Calculated properties

Crystal; Symmetry; Case; Functional; Remark; Result
C₆H₈KNO₄; C2/c; -; r2SCAN+rVV10; -; "exfoliation energy 13.5 meV/Å²; exfoliation energy 12 meV/atom; layer ionisation energy 5.19 eV; layer electron affinity 1.92 eV"
GdAl0.75Ga0.25O3; Pnma; random alloy; r2SCAN; -; energy of formation -3.41 eV/atom
MgSe₃Zn₂(010) surface; Cc; MgZnSe₂-terminated, with MgZnSe₂ beneath, from the bulk band edges; r2SCAN; -; electron affinity 3.75 eV
Tm2Ti2O7; Fd-3m; Zr on Tm's site, in the growth that favours it most; r2SCAN with HSE06 band edges; -; "formation energy with Fermi level at valence band top (charge +1) -2.69 eV; formation energy with Fermi level at valence band top (charge -1) 4.55 eV"
In₂Se₃; Cc; nitrogen-for-selenium substitution, 4a site, fractional coordinates 0.14, 0.27, 0.9, growth limit where the defect forms most readily; r2SCAN+rVV10 with HSE06 band edges; further charges may be stable; "formation energy with Fermi level at valence band top (charge +1) 3.48 eV; formation energy with Fermi level at valence band top (charge 0) 3.12 eV; formation energy with Fermi level at valence band top (charge -1) 3.50 eV"
cubic Br₃CsGe; Pm3̄m; vacant bromine site; r2SCAN+rVV10 with HSE06 band edges; By its imaginary polar vibration the perfect crystal would distort at 0 K, and these numbers are for the undistorted form; "transition level above valence band (+1/-1) 0.55 eV; transition level below conduction band (+1/-1) 0.33 eV"
MgO₅Sn₂; Cmcm; magnesium interstitial; HSE06; further charges may be stable; "transition level above valence band (+2/+1) 3.41 eV; transition level below conduction band (+2/+1) 0.19 eV; transition level above valence band (+1/0) 3.55 eV; transition level below conduction band (+1/0) 0.05 eV"
Mg₃N₂; Ia3̄; lithium-for-magnesium substitution; r2SCAN with HSE06 band edges; further charges may be stable; "zero phonon line (electron capture at charge 0) 1.88 eV; relaxation energy (electron capture at charge 0) 0.47 eV; mean phonon energy (electron capture at charge 0) 62 meV; lower bound on the Huang Rhys factor (electron capture at charge 0) 7.5; classical barrier to nonradiative capture (electron capture at charge 0) 1.07 eV; emission peak if radiative (electron capture at charge 0) 1.41 eV"
H₂LiPSe₂; C2/m; -; r2SCAN+rVV10; -; "exfoliation energy 16.1 meV/Å²; exfoliation energy 47 meV/atom; layer ionisation energy 5.38 eV; layer electron affinity 2.70 eV; layer thickness between outermost nuclei 4.66 Å"
Co₄HfSc₃(011) surface; Pmmm; ScCo-terminated, with HfCo beneath; r2SCAN; -; work function 3.58 eV
O₈V₂W; Cm; -; r2SCAN with HSE06 band edges; -; "p type limit above valence band 2.17 eV; n type limit below conduction band 0.12 eV"
double perovskite Ba₂LuO₆Sb(110) surface; -; terminated by 2 O, with Ba₂LuSbO₂ beneath, from the bulk band edges; HSE06; -; electron affinity 1.50 eV
GaMg₈(301) surface; I4/mmm; GaMg8-terminated, with GaMg8 beneath; r2SCAN; -; surface energy 0.60 J/m2
B₂GaIr₅Mg₂(110) surface; P4/mbm; terminated by half a layer of Ga, with MgIr₂ beneath; r2SCAN; -; outer atoms move out from slab middle (Ga) -0.14 Å
CuC₃NH₄I; P1̄; vacant nitrogen site; HSE06; -; "transition level above valence band (0/-1) 1.24 eV; transition level below conduction band (0/-1) 0.79 eV"
C12H12CdI2N6; P-1; (11-1) surface, ending in 2 H over 2 H and C2I; r2SCAN+rVV10; -; surface energy 0.15 J/m2
monoclinic O₂Zr; P2₁/c; titanium-for-zirconium substitution neighboring a scandium-for-zirconium substitution; PBE0; "the host may rearrange around Sc_Zr–Ti_Zr(+2); the host may rearrange around Sc_Zr(+1)"; binding energy (positive if they attract) (Sc_Zr(+1) + Ti_Zr(+1) → Sc_Zr–Ti_Zr(+2)) 0.07 eV
CdCl₅Cs₃(101) surface; I4/mcm; terminated by half a layer of Cl, with Cs beneath, from the bulk band edges; HSE06; -; electron affinity 2.29 eV
CoGa2S4; I-4; neutral S vacancy, S-rich; r2SCAN; -; "unrelaxed formation energy 3.77 eV; change of net moment 0.0 μB"
alpha-quartz GeO₂; -; magnesium-for-germanium substitution; PBE0; "the host may rearrange around Mg_Ge(0); the host may rearrange around Mg_Ge(+1)"; transition level above valence band (+1/0) 1.11 eV
Ga₂MgS₂Se₂; R3̄m; nitrogen-for-selenium substitution; r2SCAN+rVV10 with HSE06 band edges; -; "transition level above valence band (+1/0) 0.43 eV; transition level below conduction band (+1/0) 1.95 eV; transition level above valence band (0/-1) 0.62 eV; transition level below conduction band (0/-1) 1.76 eV"
Cu₂O₄Sr; I4₁/a; neutral vacant strontium site, Sr-rich growth conditions; r2SCAN; -; defect formation energy 10.26 eV
AlBr₄Tl(001) surface; P2/c; terminated by half a layer of Tl, with Br beneath, from the bulk band edges; HSE06; -; electron affinity 1.93 eV
C₂H₅AgN₂O₅(010) surface; P2₁/c; Ag-terminated, with O beneath; r2SCAN+rVV10; -; surface energy 0.54 J/m2
MnSi₂Ti(100) surface; Pbam; Ti₃Si₂-terminated, with 2 Si beneath; r2SCAN; -; "outer atoms move out from slab middle (Ti) -0.18 Å; outer atoms move out from slab middle (Si) 0.07 Å"
Ge₂SrZn₂; I4/mmm; neutral vacant strontium site, Sr-rich growth conditions; r2SCAN; -; defect formation energy 2.60 eV
AlPd₂SbTi₂; I4̄2d; vacant aluminum site, growth conditions most conducive to defect formation; r2SCAN with HSE06 band edges; -; formation energy with Fermi level in mid gap 2.68 eV
Ge₃N₄; P31c; nitrogen interstitial; HSE06; further charges may be stable; "transition level above valence band (+3/+1) 0.97 eV; transition level below conduction band (+3/+1) 2.82 eV; transition level above valence band (+1/-1) 2.43 eV; transition level below conduction band (+1/-1) 1.37 eV; transition level above valence band (-1/-3) 3.38 eV; transition level below conduction band (-1/-3) 0.41 eV"
Ca3Al2As4; C2/c; V on Al's site; r2SCAN with HSE06 band edges; -; emission width at 300 K (hole capture at charge -1) 0.32 eV
Ba₂O₅Re(001) surface; Pnma; Ba-terminated, with O beneath; r2SCAN; The ionisation energy lies outside the usual range, so it may be wrong; tensile surface stress averaged over directions 0.2 N/m
double perovskite Ca₂NiO₆W(101̄) surface; -; O-terminated, with O beneath; r2SCAN+U; -; moment within spheres of topmost atoms (Ni) 1.61 μB
Al₃C₆Zr₄; P6₃/mmc; Al/Zr site exchange, charge: 0; r2SCAN; -; energy to exchange two nearby atoms 3.21 eV